DFT results

crystal & symmetry & system & method & remark & result \\
\hline
NbReGe$_{2}$Si$_{2}$ & Cm, monoclinic & +0.5% isotropic strain within the (001) plane & MACE-MPA-0 (machine-learned potential) & - & E$_{strain}$ 0.731 meV atom⁻¹; average in-plane stress (σ$_{xx}$ + σ$_{yy}$)/2 (tensile > 0) 1.583 GPa \\
TlGaSSe & P$\bar{6}$m2, hexagonal & uniaxial [1$\bar{1}$00] strain of -1% & PBE+D3(BJ) & - & E$_{strain}$ 0.550 meV atom⁻¹; uniaxial stress (+ tensile, − compressive) -0.631 GPa \\
VTa$_{2}$NbC$_{4}$ & Pmm2, orthorhombic & uniaxial [100] strain of -1.5% & r2SCAN & - & E$_{strain}$ 4.000 meV atom⁻¹; uniaxial stress (+ tensile, − compressive) -7.575 GPa \\
GaAl$_{2}$N$_{3}$ & Cmc2$_{1}$, orthorhombic & -2.4% isotropic strain within the (001) plane & PBEsol & - & E$_{strain}$ 18.17 meV atom⁻¹; average in-plane stress (σ$_{xx}$ + σ$_{yy}$)/2 (tensile > 0) -11.69 GPa \\
Ga2AlPAs2 & P3m1 & +2.4% uniaxial strain along [0001], other dimensions held & PW91 & - & E$_{strain}$ 5.569 meV atom⁻¹; uniaxial stress (+ tensile, − compressive) 3.230 GPa \\
NiO & R-3m & -1.2% uniaxial strain along [0001] & MACE-MPA-0 (machine-learned potential) & - & E$_{strain}$ 1.243 meV atom⁻¹; uniaxial stress (+ tensile, − compressive) -3.373 GPa \\
Fe$_{3}$PtNi$_{4}$ & R$\bar{3}$m, rhombohedral & +1.5% isotropic strain within the (0001) plane & EAM (force field) & - & E$_{strain}$ 5.179 meV atom⁻¹; average in-plane stress (σ$_{xx}$ + σ$_{yy}$)/2 (tensile > 0) 4.701 GPa \\
WTeO$_{6}$ & R$\bar{3}$, rhombohedral & +3% (0001) biaxial strain, out-of-plane dimension fixed & PET-OMat-S (machine-learned potential) & - & E$_{strain}$ 10.28 meV atom⁻¹; average in-plane stress (σ$_{xx}$ + σ$_{yy}$)/2 (tensile > 0) 4.098 GPa \\
ScTaB$_{2}$ & Pmn2$_{1}$, orthorhombic & uniaxial [010] strain of +0.75% & PET-MAD-S 1.6 (machine-learned potential) & - & E$_{strain}$ 0.683 meV atom⁻¹; uniaxial stress (+ tensile, − compressive) 2.395 GPa \\
BaSrNb$_{2}$O$_{6}$ & Fm$\bar{3}$m, cubic & +1.5% (001) biaxial strain, out-of-plane dimension fixed & CHGNet 0.3.0 (machine-learned potential) & - & E$_{strain}$ 6.663 meV atom⁻¹; average in-plane stress (σ$_{xx}$ + σ$_{yy}$)/2 (tensile > 0) 4.931 GPa \\
SrRuO3 & I4/mcm & +0.75% biaxial strain in the (001) plane & PET-OMat-S (machine-learned potential) & - & E$_{strain}$ 1.051 meV atom⁻¹; average in-plane stress (σ$_{xx}$ + σ$_{yy}$)/2 (tensile > 0) 1.767 GPa \\
SnWO5 & Pmc21 & -1.6% biaxial strain in the (100) plane & PBE & - & E$_{strain}$ 1.218 meV atom⁻¹; average in-plane stress (σ$_{xx}$ + σ$_{yy}$)/2 (tensile > 0) -0.329 GPa \\
GeBi$_{2}$Te$_{4}$ & - & two-dimensional crystal, +2% uniaxial strain along the shortest lattice vector & PBE & - & E$_{strain}$ 1.923 meV atom⁻¹; 2D uniaxial stress σ (positive in tension) 1.413 N/m \\
Ta$_{2}$W$_{2}$Mo & Fmm2, orthorhombic & uniaxial [001] strain of -2.4% & EAM (force field) & - & E$_{strain}$ 8.697 meV atom⁻¹; uniaxial stress (+ tensile, − compressive) -6.911 GPa \\
h-BN & - & -1.2% isotropic strain within the (0001) plane & vdW-DF-cx & - & E$_{strain}$ 9.401 meV atom⁻¹; average in-plane stress (σ$_{xx}$ + σ$_{yy}$)/2 (tensile > 0) -14.91 GPa \\
AlPO4 & P63mc & +1.2% biaxial strain in the (0001) plane & PBE & - & E$_{strain}$ 3.102 meV atom⁻¹; average in-plane stress (σ$_{xx}$ + σ$_{yy}$)/2 (tensile > 0) 2.547 GPa \\
GaPb3 & P63/mmc & +1% biaxial strain in the (0001) plane & PBE & doubtful & E$_{strain}$ 1.395 meV atom⁻¹ \\
HfZrO$_{4}$ & Pc, monoclinic & +2% (100) biaxial strain, out-of-plane dimension fixed & MACE-MPA-0 (machine-learned potential) & - & E$_{strain}$ 12.87 meV atom⁻¹; average in-plane stress (σ$_{xx}$ + σ$_{yy}$)/2 (tensile > 0) 7.915 GPa \\
Ca$_{2}$AgSn & Amm2, orthorhombic & -1.2% isotropic strain within the (100) plane & revPBE & - & E$_{strain}$ 1.676 meV atom⁻¹; average in-plane stress (σ$_{xx}$ + σ$_{yy}$)/2 (tensile > 0) -0.807 GPa \\
FeCoB$_{2}$ & P2$_{1}$/m, monoclinic & strained +2.4% in shear between [100] and [010] & MACE-MPA-0 (machine-learned potential) & - & E$_{strain}$ 3.068 meV atom⁻¹; shear stress σ$_{s}$ 5.276 GPa \\
B1 AgF & - & uniaxial [001] strain of +1.2% & optB88-vdW & - & E$_{strain}$ 0.241 meV atom⁻¹; uniaxial stress (+ tensile, − compressive) 0.469 GPa \\
ZrTiO$_{4}$ & Pc, monoclinic & -3.6% (010) biaxial strain, out-of-plane dimension fixed & LDA & - & E$_{strain}$ 48.18 meV atom⁻¹; average in-plane stress (σ$_{xx}$ + σ$_{yy}$)/2 (tensile > 0) -21.72 GPa \\
ScPb$_{2}$NbO$_{6}$ & Amm2, orthorhombic & -1.5% isotropic strain within the (001) plane & PET-OMAD-S (machine-learned potential) & - & E$_{strain}$ 4.630 meV atom⁻¹; average in-plane stress (σ$_{xx}$ + σ$_{yy}$)/2 (tensile > 0) -3.683 GPa \\
Sb$_{8}$Te$_{3}$Se$_{9}$ & Pm, monoclinic & uniaxial [010] strain of -1% & PET-OMat-S+D3(BJ) (machine-learned potential) & - & E$_{strain}$ 0.398 meV atom⁻¹; uniaxial stress (+ tensile, − compressive) -0.477 GPa \\
TiCoAgAl & P4mm, tetragonal & -2.4% isotropic strain within the (001) plane & EAM (force field) & doubtful: it relaxed to a cell whose proportions differ from the given one's by over 8% & E$_{strain}$ 6.897 meV atom⁻¹; average in-plane stress (σ$_{xx}$ + σ$_{yy}$)/2 (tensile > 0) -3.080 GPa \\
GeSi$_{9}$C$_{2}$ & Cm, monoclinic & -3% isotropic strain within the (010) plane & PET-OMAD-S (machine-learned potential) & - & E$_{strain}$ 20.81 meV atom⁻¹; average in-plane stress (σ$_{xx}$ + σ$_{yy}$)/2 (tensile > 0) -6.881 GPa \\
Ba3HfZr2O9 & Cmmm & +1.5% biaxial strain in the (001) plane & PET-OMAD-S (machine-learned potential) & - & E$_{strain}$ 6.828 meV atom⁻¹; average in-plane stress (σ$_{xx}$ + σ$_{yy}$)/2 (tensile > 0) 4.847 GPa \\
HfO$_{2}$ & P$\bar{3}$m1, trigonal & strained +1.8% in shear between [11$\bar{2}$0] and [0001] & LDA & - & E$_{strain}$ 0.024 meV atom⁻¹; shear stress σ$_{s}$ 0.031 GPa \\
Pb2SnTiO6 & P4mm & +2% biaxial strain in the (001) plane, other dimensions held & MACE-MPA-0 (machine-learned potential) & - & E$_{strain}$ 9.143 meV atom⁻¹; average in-plane stress (σ$_{xx}$ + σ$_{yy}$)/2 (tensile > 0) 5.007 GPa \\
La$_{2}$SO$_{6}$ & C2/c, monoclinic & +1.6% isotropic strain within the (010) plane & CHGNet 0.3.0 (machine-learned potential) & - & E$_{strain}$ 2.580 meV atom⁻¹; average in-plane stress (σ$_{xx}$ + σ$_{yy}$)/2 (tensile > 0) 1.808 GPa \\
TiSiC$_{2}$ & P6$_{3}$mc, hexagonal & +3% uniaxial deformation along [0001], cell otherwise fixed & PET-OMat-S (machine-learned potential) & - & E$_{strain}$ 11.30 meV atom⁻¹; uniaxial stress (+ tensile, − compressive) 9.768 GPa \\
Hf$_{2}$ZrS$_{6}$ & P$\bar{3}$m1, trigonal & strained +4.5% in shear between [11$\bar{2}$0] and [1$\bar{1}$00] & CHGNet 0.3.0+D3(BJ) (machine-learned potential) & - & E$_{strain}$ 3.546 meV atom⁻¹; shear stress σ$_{s}$ 1.176 GPa \\